Q: What does HSE give for B on Al's site next to Ga on Al's site in wurtzite AlN in P63mc (charge +1, spin 1/2, about C1 symmetry, nucleus: Al with 4 N at 1.86 to 1.88 Å, 1.88 Å from the atom with the most spin, the lower in isotropic coupling's size of 2 such) (remark: the isotropic part lacks core polarization)?
A: The isotropic ²⁷Al hyperfine coupling a is -28.2 MHz and the axial ²⁷Al hyperfine coupling b (A∥ = a + 2b) is 1.23 MHz.

Task: estimate the DD-PBE0 on HSE06 geometries result for Rh at an interstitial site (Rh_i) in alpha-aluminum oxide (charge 0, spin 1/2, about C1 symmetry, nucleus: Al with 6 O at 1.85 to 1.97 Å, 3.99 Å from the atom with the most spin) (remark: the isotropic part lacks core polarization).
Answer: isotropic ²⁷Al hyperfine coupling a 14.1 MHz and axial ²⁷Al hyperfine coupling b (A∥ = a + 2b) 1.27 MHz